- MoO₂Br₂ + HCHO → Mo(HCOO)(OH)Br₂ (addition, gas phase): transition-state theory with Eckart tunneling on ωB97M-V//ωB97X-D3(BJ) (remark: not checked against measurements; needs a change of spin, so may be far slower; may be far slower at low pressure) log10 of the per-collision reaction probability for the singlet pathway at 100 °C in the high-pressure limit -34.5, log10 of the per-collision reaction probability for the singlet pathway at 200 °C in the high-pressure limit -29.0, log10 of the per-collision reaction probability for the singlet pathway at 300 °C in the high-pressure limit -25.2, log10 of the per-collision reaction probability for the singlet pathway at 400 °C in the high-pressure limit -22.4
- V_O plus 2 N replacing 2 neighboring O, near the a-HfO₂/a-InGaZn₄O₇ heterointerface, 0.2 Å into the a-HfO₂ from interface 1: r²SCAN (remark: one site in one model; the defect moves or rebonds away from this site; a lower structure may be missing; not checked against measurements) E_pass (N₂ and O₂ molecular references, < 0 if exothermic) at EF = E_midgap of amorphous InGaZn₄O₇ 6.08 eV
- the gas-phase dissociation Ag(MeCp) → Ag + MeCp: ωB97M-V//ωB97X-D3(BJ) (remark: not checked against measurements) bond dissociation energy at 0 K 1.43 eV
- the gas-phase dissociative ionization e⁻ + WCl5(NEtMe) → WCl4(NEtMe) + Cl⁺ + 2 e⁻: ωB97M-V//ωB97X-D3(BJ) (remark: not checked against measurements) thermochemical reaction threshold ΔE(0 K) 14.95 eV
- a 5-atom Ti cluster on monolayer h-BN, unreacted with the surface: rev-vdW-DF2 (remark: the same calculation in r2SCAN+rVV10 missed its lab check) energy of the heaped or upright form less the flat-lying form 0.00 eV
- diamond cubic Si (space group Fd-3m), Ag on Si's site, charge 0, spin 1/2, about Cs symmetry, nucleus: Si with 3 Si at 2.32 to 2.34 Å and 1 Ag at 2.45 Å, 4.0 Å from the atom with the most spin: PBEsol on HSE06 geometries (remark: not the lowest state that a search found; not HSE06's ground state; may be spin-contaminated; sensitive to the k-mesh) Voronoi spin population of the atom 0.153 electrons
- H–S pair (neutral atoms, isolated), pair energy minus the sum of the isolated-atom energies, lowest state found: scalar-relativistic CCSD(T) (remark: not checked against measurements) pair potential V(r) at r = 0.05 Å 3331.5 eV, pair potential V(r) at r = 0.07 Å 2141.2 eV, pair potential V(r) at r = 0.1 Å 1286.5 eV, pair potential V(r) at r = 0.125 Å 908.7 eV, pair potential V(r) at r = 0.15 Å 671.7 eV, pair potential V(r) at r = 0.2 Å 405.1 eV
- the reaction NHN* → N2* + H* on Ir(211): optB88-vdW//rev-vdW-DF2 (remark: the same calculation in rev-vdW-DF2 missed its lab check) ETS − EIS, with the adsorbed reactant as initial state 0.89 eV
- Q³ α-cristobalite SiO₂(101) surface (4.9 SiOH nm⁻²), band of the O-H stretch of weakly hydrogen-bonded OH bonded to Hf and Si (one mode per cell) at the reacting site after the step Hf-O-H* + ZrCl4 → Hf-O-ZrCl3* + HCl (earlier: HfCl4 binds at O-H and loses Cl as HCl, then H2O replaces the grafted group's Cl with OH, releasing HCl (three times)), 1.6 nm² per periodic cell: rev-vdW-DF2 (remark: the product may have lower forms) average bond length for the stretching mode 0.989 Å
- amorphous InGaZnO4, O atom (bonded to 3 In and 1 Ga at 2.01 to 2.44 Å), defect-free, quenched sample 5: r²SCAN (remark: such values missed their lab check; a learned potential made the glass) ¹⁷O C_Q 1.83 MHz, EFG asymmetry parameter η 0.75
- initially clean Ge(100)-p(2×2) with buckled dimers after adsorption of 12.5 H atoms per nm², reaction H(g) → H(surface), 1.28 nm² slab cell: HSE06//r2SCAN+rVV10 (remark: r2SCAN+rVV10 missed its lab check on metals; a rebuilt layer, which a real surface needn't reach) mean differential reaction energy over the range from zero to this coverage -2.54 eV
- bare monoclinic HfO₂ (1̄11) slab, band of the skeletal bend at Hf bonded to three Cl and two O (mixed with the antisymmetric Hf-O stretch of O bonded to three Hf; skeletal bend at Hf bonded to Cl and six O; the higher in wavenumber of 2 such; one mode per cell) at the reacting site after the step HfCl4 → HfCl3* + Cl*, 1.3 nm² per periodic cell: r2SCAN+rVV10 (remark: the product may have lower forms; less sure, as it couples to atoms that were held) fraction of the band's vibrational character from the assigned motion 35 %
- CoSi₂(111) (bare, Si-Co-Si termination), Ta atom (in Cl3Ta; bonded to 3 Cl, and to 4 Si and 3 Co of the surface) of reacted TaCl5 (split into Cl3Ta (on Co and Si), Cl (on Si) and Cl (on Co and Si)), 0.91 nm⁻² coverage: RPBE ΔSCF on r2SCAN+rVV10 geometries (remark: not checked against measurements; other products may be lower; less sure for a transition metal in a compound) ΔBE(Ta 4f7/2) vs. Ta bonded to 5 Cl in gas-phase TaCl₅, after adding the work function Φ of the adsorbate-free surface -5.02 eV
- (0001) intrinsic I2 fault in a disordered hcp Ru₀.₆₆₇Ir₀.₃₃₃ solid solution, unsegregated: r²SCAN (remark: rough) increase in separation across the fault, along the fault normal 0.08 Å
- hydroxylated MgO(111) surface with 13.1 bridging OH groups per nm², O atom (in ClMoO2; bonded to Mo; accepting an H bond from O; one of 2 alike) of the adsorbed product of the step O-H* + MoO2Cl2 → O-MoO2Cl* + HCl, 1.09 nm⁻² coverage: r2SCAN ΔSCF on r2SCAN+rVV10 geometries (remark: not checked against measurements; the product may have lower forms; less sure, as electrons probably drifted into a level that the hole pulls down) O 1s XPS chemical shift referenced to the O atom bonded to Mo in the free MoO₂Cl₂ molecule -5.10 eV, final-state term of ΔBE(O 1s) vs. gas-phase MoO₂Cl₂ (reference O bonded to Mo) -1.15 eV
- gaseous In(NCO)3, name: tris(isocyanato)indium: binary-encounter-Bethe (BEB) theory on Hartree-Fock orbitals with an ωB97M-V threshold (remark: not checked against measurements) Maxwellian electron-impact ionization rate coefficient at Te = 2 eV 1.4e-16 m³/s, Maxwellian electron-impact ionization rate coefficient at Te = 3 eV 1.5e-15 m³/s, Maxwellian electron-impact ionization rate coefficient at Te = 5 eV 1.2e-14 m³/s, Maxwellian electron-impact ionization rate coefficient at Te = 10 eV 7.6e-14 m³/s